Calculated properties

Calculations on single-layer Ga₂Se₃ with an α-In₂Se₃-type structure (at +4% biaxial strain, uniform polarization reversal at fixed lattice, starting with the fourfold metal below and sixfold above, s is the path length over all atoms) with r2SCAN+rVV10 (remark: not checked against measurements) yield a height of the middle anion above the metals' mean at s = 0.29 Å of 0.37 Å, a height of the middle anion above the metals' mean at s = 0.58 Å of 0.34 Å, a height of the middle anion above the metals' mean at s = 0.78 Å of 0.31 Å, a height of the middle anion above the metals' mean at s = 1.12 Å of 0.25 Å, a height of the middle anion above the metals' mean at s = 1.45 Å of 0.18 Å and a height of the middle anion above the metals' mean at s = 1.79 Å of 0.11 Å.